Calculated properties

[LDA] BeZn2O3 (space group Imm2): calculated energy gap = 1.79 eV
[HSE06] Na2CuGaF6 (space group C2/m): calculated minimum vertical band gap = 4.402 eV